Simulation summary

formula & space group & functional & result \\
\hline
C11H19NO & P21, no. 4 & r²SCAN+rVV10 & ⟨V_Bader⟩(C) 9.0 Å^3; ⟨V_Bader⟩(H) 6.1 Å^3; ⟨V_Bader⟩(O) 16.0 Å^3; ⟨V_Bader⟩(N) 13.3 Å^3 \\
Bi1 Cr2 O8 Ti1 & Cmmm, no. 65 & r²SCAN+U & logarithmic volume derivative of the magnetic moment 0.58; hydrostatic bulk modulus 205 GPa \\
Ba2 Hf1 Mo1 O6 & I4/mmm, no. 139 & r²SCAN+U & in-plane (ab) hole effective mass 4.9 m₀; hole effective mass along [001] 4.4 m₀ \\
Cs4 F2 O1 & Pbam, no. 55 & r²SCAN+rVV10 & NN Cs–O separation 2.78 angstrom; NN Cs–F separation 2.98 angstrom \\
TbAl & Pbcm & r2SCAN meta-GGA & L* 78; color coordinate a* 0.00; CIELAB b* 5; CIELAB chroma C* 5 \\
Ge4 S6 Si1 & Cc, no. 9 & r²SCAN+rVV10 & B0 19 GPa \\
K2LiScP2 & Ibam & r²SCAN+rVV10 shifted to the HSE06 gap & RI at 589 nm (along a) 2.62; refractive index at 589 nm for light polarized along b 2.52; refractive index along the c axis at 589 nm 2.92 \\
C15H14O4S & P-1 & HSE06 hybrid DFT & theoretical smallest direct band-gap energy Eg,dir 3.14 eV; theoretical fundamental gap including spin–orbit effects 3.08 eV \\